r2SCAN+SOC run on AuMg2 in #62, r²SCAN geometry, b < a < c setting finished: Sharvin conductance per unit area through the (001) plane = 0.660 ×10¹⁵ S/m², Sharvin conductance per unit area through the (100) plane = 0.615 ×10¹⁵ S/m², Sharvin conductance per unit area through the (010) plane = 0.651 ×10¹⁵ S/m², Sharvin conductance per unit area through the (110) plane = 0.673 ×10¹⁵ S/m², Sharvin conductance per unit area through the (101) plane = 0.608 ×10¹⁵ S/m², Sharvin conductance per unit area through the (011) plane = 0.674 ×10¹⁵ S/m²
RPBE//r2SCAN+rVV10 run on initially bare Cu(110), after adsorbing 8.4 F per nm², 0.72 nm² cell (remark: r2SCAN+rVV10 missed its lab check on level shifts) finished: vacuum level relative to the Fermi level = 6.73 eV, work function shift with respect to the unmodified surface = 2.43 eV
B2GP-PLYP-D3(BJ)//ωB97X-D3(BJ) run on the gas-phase ion-pair formation e⁻ + SeOCl2 → SeCl2⁺ + O⁻ + e⁻ (remark: not checked against measurements) finished: reaction threshold energy from thermochemistry at 0 K = 11.49 eV
DFT (r2SCAN) run on am-In2O3, O atom (bonded to 4 In; 3.05 Å from the defect) at interstitial H (charge -1; as H on metal; nearest metals In at 1.9 Å, In at 2.0 Å, In at 2.9 Å, In at 3.1 Å and In at 3.1 Å) (remark: not checked against measurements; a learned potential made the glass; usually not the lowest form at this charge; without the cell's charged background, about 0.2 eV higher per unit of positive charge; with the core hole its sign may differ) finished: initial-state O 1s core-level shift (CLS) from the mean O binding energy in the defect-free film = 0.05 eV, defect-induced initial-state shift in the O 1s binding energy of the same atom = -0.09 eV
DFT (r2SCAN) run on P21/c HfO2 with 9.38% of the cations replaced by Mg, charge-balanced by O vacancies at 4.69% site concentration, fully relaxed, single Hf29Mg3O61 SQS (remark: not checked against measurements) finished: direction-averaged optical permittivity = 4.35
rev-vdW-DF2 run on *C2H2 → *CHC + *H over Ru(10-11) (remark: not checked against measurements) finished: energy of reaction with all species adsorbed separately = -0.27 eV
DFT (r2SCAN) run on excess P atom in non-crystalline Ti42C17N41, relaxed from the largest voids, site-averaged (remark: this method missed its lab check; a learned potential made the glass; some hops end in hardly any well; single hops understate the barrier to diffusion) finished: lowest barrier for a single hop = 1.41 eV, solution energy at the transition state of the lowest-barrier hop (bulk P reference) = 1.83 eV
r2SCAN+rVV10 run on α-cristobalite SiO2(101) with 4.9 single silanols per nm², reaction O-Hf(C5H5)(NMe2)2* + OH → O-Hf(C5H5)(NMe2)(NMeCH2)* + H2O (hydrogen abstraction by a radical; following O-H* + HfCp(NMe2)3 → O-Hf(C5H5)(NMe2)2* + HNMe2; the grafted Hf is bonded to one O of the surface), 1.63 nm² cell finished: zero-point energy correction to the reaction energy from the separated reactants to the separated products = -0.03 eV